First-principles data

compound; space group; system; functional; result
Ti2Si3; Pmmn; (112) surface; DFT (r2SCAN); specific surface energy 1.63 J/m2
Cl3I4Nb3S; P3m1, trigonal; -; HSE06 with spin-orbit coupling; "ΔEg (smallest vertical gap minus band gap, HSE06 with SOC) 0.08 eV; HSE06 band gap reduction due to spin-orbit coupling 0.17 eV"